DFT results

When In3As2Sb (space group I-4m2, #119) is calculated with hybrid DFT (HSE06), the calculated band gap is 0.00 eV.